{"formula": "Sr3Au2Ge2", "sg": "No. 12", "xc": "r²SCAN", "elastic modulus c44 [GPa]": 26.3, "elastic modulus c55 [GPa]": 26.9, "elastic modulus c66 [GPa]": 21.8, "elastic modulus c15 [GPa]": 3.5, "elastic modulus c25 [GPa]": 8.0, "elastic modulus c35 [GPa]": 11.3}
{"formula": "SrPoO3·H2O", "sg": "No. 14", "xc": "r²SCAN+rVV10", "average QTAIM charge of Sr [e]": 1.66, "average QTAIM charge of Po [e]": 2.24, "average QTAIM charge of O [e]": -1.29, "average QTAIM charge of H [e]": 0.63}
{"formula": "Nb2Te2S", "sg": "No. 11", "xc": "r²SCAN", "wavelength of the reflectance dip [nm]": 750, "reflectance at the dip [%]": 35}
{"formula": "C6H10ClNO", "sg": "No. 15", "xc": "r²SCAN+rVV10", "energy offset between the first and second valence bands [eV]": 0.00}
{"formula": "Ti3ZnC", "sg": "No. 221", "xc": "r²SCAN", "elastic modulus c11 [GPa]": 362, "elastic modulus c12 [GPa]": 59.2, "elastic modulus c44 [GPa]": 98.5}
{"formula": "Y2TeSe2", "sg": "Immm", "xc": "HSE", "calculated band-gap energy [eV]": 2.14}
{"formula": "Sr2ZnSnS5", "sg": "Cmc21", "xc": "HSE", "calculated band-gap energy [eV]": 1.49}
{"formula": "Fr2Hg3Sn2S8", "sg": "No. 2", "xc": "r²SCAN+rVV10", "calculated band-gap energy [eV]": 1.99}
{"formula": "Ni2Al", "sg": "No. 62", "xc": "r²SCAN", "density of states at the Fermi level [per eV per atom]": 0.57}
{"formula": "PdPtAuBi", "sg": "No. 216", "xc": "r²SCAN", "unscreened Drude plasma energy [eV]": 5.69, "energy of the lowest plasmon mode [eV]": 11.25, "α_s (opaque sample) [%]": 39, "visible light transmission (VLT) through a 10 nm film [%]": 19, "average interband ε₂ between 800 and 2500 nm": 33}
{"formula": "MgCo3P2", "sg": "C2/m", "xc": "r²SCAN", "volume-normalized absorption cross section of a small nanosphere in water (400–700 nm) [μm²/μm³]": 15, "volume-normalized absorption cross section of a small nanosphere in water (700–1350 nm) [μm²/μm³]": 4.7}
{"formula": "BaCdAsI", "sg": "R-3m", "xc": "r²SCAN+rVV10", "heat of formation [eV per atom]": -1.22}
{"formula": "Fr2RbInI6", "sg": "Fm-3m", "xc": "r²SCAN+rVV10", "CBM effective mass [m_0]": 0.40}
{"formula": "Zn4GaAl4", "sg": "No. 139", "xc": "r²SCAN", "lightness (L*)": 93, "a* coordinate in CIELAB color space": -2, "CIE 1976 b* coordinate": -3, "C*_ab": 3}
{"formula": "RbCu2ICl2", "sg": "P21/m", "xc": "r²SCAN+rVV10 shifted to the HSE06 gap", "direct absorption edge (α = 1 μm⁻¹) [eV]": 3.87, "calculated absorption onset relative to the band gap [eV]": 0.34, "direct absorption edge (α = 10 μm⁻¹) [eV]": 4.44, "α at 589 nm (direct transitions only) [per μm]": 0.00, "ideal solar cell efficiency for a 0.5 μm thick absorber with direct absorption only [%]": 0.4}
{"formula": "PdPtGe2", "sg": "No. 164", "xc": "r²SCAN", "unscreened Drude plasma energy [eV]": 7.07, "smallest principal Drude plasma energy ħω_p [eV]": 5.62, "energy of the lowest plasmon mode [eV]": 17.41, "quasi-static Q_LSPR (−ε_1/ε_2) at 633 nm": 0.55, "α_s (opaque sample) [%]": 33, "visible light transmission (VLT) through a 10 nm film [%]": 29}